Computed values

## Cu on the Si site at the Σ11 (113)[11̄0] symmetric tilt grain boundary in fluorite CoSi₂, substituting on the most compressed Si site, one solute atom per 0.94 nm²
r²SCAN results
remark: not checked against measurements
E_seg relative to a substitutional site in bulk CoSi₂ (negative if bound): -1.27 eV

## substitutional B on the Si site at the Si-terminated CoSi₂(111)/Ta-terminated WC-type TaN(0001) coincidence interface, substituting for Si 2.6 Å from the interface plane, one solute atom per 0.86 nm², matched at 7:12 surface cells, rotated by 10.9°, TaN strained by -2.2% and -2.2%
r²SCAN results
remark: not checked against measurements; an idealized interface, with no sites tried inside the TaN
E_seg relative to a substitutional site in bulk CoSi₂ (negative if bound): -1.13 eV

## Co substituting for Si at the coincidence interface of Si-terminated CoSi2(111) with N-terminated wurtzite AlN(000-1), one antisite atom per 1.10 nm², matched at 9:13 surface cells, rotated by 13.9°, AlN strained by 0.7% and 0.7%
r²SCAN results
remark: not checked against measurements; an idealized interface, with no sites tried inside the AlN; the antisite atom relaxes over 1 Å off that site
energy of the solute at its most stable segregation site minus that on a substitutional site in bulk CoSi₂: -0.86 eV

## Cl substituting for Co at the coincidence interface of Si-terminated CoSi2(111) with β-Si3N4(0001), one solute atom per 0.49 nm², matched at 4:1 surface cells, rotated by 0°, Si3N4 strained by -1.2% and -1.2%
r²SCAN results
remark: not checked against measurements; an idealized interface, with no sites tried inside the Si3N4; the solute relaxes over 1 Å off that site
energy of the solute at its most stable segregation site minus that on a substitutional site in bulk CoSi₂: -1.38 eV

## As substituting for Si at the coincidence interface of Si-terminated CoSi2(111) with Si-terminated 3C-SiC(111), one solute atom per 1.10 nm², matched at 9:13 surface cells, rotated by 13.9°, SiC strained by 1.5% and 1.5%
GGA-PBEsol results
remark: not checked against measurements; an idealized interface, with no sites tried inside the SiC
energy of the solute at its most stable segregation site minus that on a substitutional site in bulk CoSi₂: -0.68 eV

## P replacing Si at the coincidence-lattice interface between Ti(0001) and Si-terminated CoSi₂(111), substituting on the most compressed Si site, one solute atom per 0.86 nm², matched at 7:12 surface cells, rotated by 10.9°, Ti strained by -2.2% and -2.2%
r²SCAN results
remark: not checked against measurements; an idealized interface, with no sites tried inside the Ti; the partner has distorted; the host has moments that may be an artifact; the interface was relaxed in a higher electronic state
E_seg relative to a substitutional site in bulk CoSi₂ (negative if bound): -0.22 eV

## Si substituting for Co at the coincidence interface of Si-terminated CoSi2(111) with bcc Ta(110), one antisite atom per 1.22 nm², matched at 5:8 surface cells, rotated by 24.7°, Ta strained by 0.5% and -1.5%
GGA-PBEsol results
remark: not checked against measurements; an idealized interface, with no sites tried inside the Ta
energy of the solute at its most stable segregation site minus that on a substitutional site in bulk CoSi₂: -0.29 eV

## C replacing Si at the coincidence-lattice interface between Ru(0001) and Si-terminated CoSi₂(111), substituting on the most open Si site, one solute atom per 0.86 nm², matched at 7:13 surface cells, rotated by 5.2°, Ru strained by 2% and 2%
r²SCAN results
remark: not checked against measurements; an idealized interface, with no sites tried inside the Ru
E_seg relative to a substitutional site in bulk CoSi₂ (negative if bound): 0.22 eV

## P substituting for Si at the coincidence interface of Si-terminated CoSi2(111) with two sheets of graphene, one solute atom per 1.10 nm², matched at 3:7 surface cells, rotated by 10.9°, graphene strained by 0.1% and 0.1%
r2SCAN+rVV10 results
remark: not checked against measurements; an idealized interface, with no sites tried inside the graphene
energy of the solute at its most stable segregation site minus that on a substitutional site in bulk CoSi₂: -0.83 eV